DFT results

crystal, symmetry, functional, remark, net magnetization [Bohr magnetons per atom]
NdCoGe3, I4mm, DFT (r2SCAN), 4f moments left out, 0.00
PbZrS3, Pnma, DFT (r2SCAN), -, 0.00
ZrSn2S6, P-31m, r2SCAN+rVV10, -, 0.00
Ba2MnNbO6, I4/mmm, DFT (r2SCAN), -, 0.00
KNa2TaTe4, I-42m, r2SCAN+rVV10, -, 0.00
NdRh2In7, P4/mmm, DFT (r2SCAN), 4f moments left out, 0.00
RbPbBr3, R-3, r2SCAN+rVV10, -, 0.00
Zr3Mo2Al3B, P63/mcm, DFT (r2SCAN), -, 0.00
ThNi2, I4/mmm, DFT (PBE), -, 0.00
ThPt2B2C, I4/mmm, DFT (r2SCAN), -, 0.00
YHCl, R-3m, vdW-DF-cx, -, 0.00
beta-ZrNBr, -, HSE06+D3, -, 0.00
BaAg2GeS4, I-42m, r2SCAN+rVV10, -, 0.00
anti-K2NiF4-type Ca4As2O, -, DFT (r2SCAN), -, 0.00
MgBeTe2, I-42d, r2SCAN+rVV10, -, 0.00
PbNiMnO6, P312, r2SCAN+U, -, 0.00
TlBi2Cl7, P-1, r2SCAN+rVV10, -, 0.00
CaCuAl2, Cmcm, DFT (r2SCAN), -, 0.00
Zn2P2Se6, R-3, HSE06+D3, -, 0.00
CsAs4O6I, P6/mmm, optB86b-vdW, -, 0.00
CdNiO3, R-3, r2SCAN+U, -, 0.00
RbCaSb, P4/nmm, r2SCAN+rVV10, -, 0.00
CdTaF7, Cmcm, DFT (r2SCAN), -, 0.00
LaRhZn, Pnma, DFT (r2SCAN), -, 0.00
Cr3AlB4, Pmmm, DFT (r2SCAN), the magnetic order is undecided, 0.00
CsLi2F3, Cmc21, DFT (r2SCAN), -, 0.00
HoHfN2, P4/mmm, DFT (r2SCAN), 4f moments left out, 0.00
monazite-type BiPO4, P21/c, DFT (r2SCAN), -, 0.00
FrHf2N3, P-3m1, r2SCAN+rVV10, -, 0.00
ThCu2P2, P-3m1, r2SCAN+rVV10, -, 0.00
Cs2IBr, Fm-3m, r2SCAN+rVV10, -, 0.00
Mg2Hf3Pd2, I4/mmm, DFT (r2SCAN), -, 0.00